{"formula": "BaMgF₂Br₂", "sg": "Cm, #8", "xc": "PBE", "electron effective mass m* [m₀]": 0.48}
{"formula": "BaAlBO₃F₂", "sg": "P-62c, #190", "xc": "WC", "electron effective mass m* [m₀]": 0.45}
{"formula": "LiInSe2", "sg": "Pna21", "case": "-1% biaxial strain in the (010) plane", "xc": "WC", "electron effective mass m* [m₀]": 0.21}
{"formula": "SnGeSi4O12", "sg": "C2", "case": "-2.4% biaxial strain in the (001) plane, other dimensions held", "xc": "RPBE", "electron effective mass m* [m₀]": 0.78}
{"formula": "ordered InTe₀.₂₅Se₀.₂₅S₀.₅", "sg": "P3m1, #156", "xc": "r2SCAN+D3(BJ)+SOC", "electron effective mass m* [m₀]": 0.14}
{"formula": "GaAl2Sb3", "sg": "Imm2", "case": "+2% uniaxial strain along [010], other dimensions held", "xc": "AM05", "electron effective mass m* [m₀]": 0.04}
{"formula": "In2GaAlO6", "sg": "P-6m2", "xc": "PBEsol", "electron effective mass m* [m₀]": 0.23}
{"formula": "ordered Sn₀.₅Ge₁.₅SiN₄", "sg": "Pm, #6", "case": "biaxially strained by +1.5% in the (001) plane", "xc": "AM05", "electron effective mass m* [m₀]": 0.32}
{"formula": "SrPbTi2O6", "sg": "I-42m", "xc": "PBEsol", "remark": "doubtful", "electron effective mass m* [m₀]": 0.62}
{"formula": "alpha-Si₃N₄", "sg": "P31c, #159", "case": "biaxially strained by +2.4% in the (0001) plane", "observed": "Si3N4 (amorphous): electron mass = 0.5 m_e (film, approximate value)", "xc": "LDA", "electron effective mass m* [m₀]": 0.74}
{"formula": "ZnHfO3", "sg": "R3c", "xc": "PBE", "electron effective mass m* [m₀]": 0.40}
{"formula": "NaLaHf₂O₆", "sg": "Amm2, #38", "case": "P = 6 GPa", "xc": "PBEsol", "electron effective mass m* [m₀]": 0.67}
{"formula": "ZrSnHf₂Si₂O₁₂", "sg": "C2, #5", "case": "ε_[010] = -2%, uniaxial", "xc": "LDA", "electron effective mass m* [m₀]": 0.88}
{"formula": "Sc3In2N5", "sg": "R-3m", "case": "+1.6% biaxial strain in the (0001) plane", "xc": "PBEsol", "remark": "doubtful: the differences between the cells may be largely numerical noise or rounding", "electron effective mass m* [m₀]": 0.38}
{"formula": "PbCdSSe", "sg": "P6₃mc, #186", "xc": "LDA", "electron effective mass m* [m₀]": 0.27}
{"formula": "ordered W₀.₅Mo₀.₅Te₂", "sg": "P-6m2, #187", "xc": "rVV10", "electron effective mass m* [m₀]": 0.50}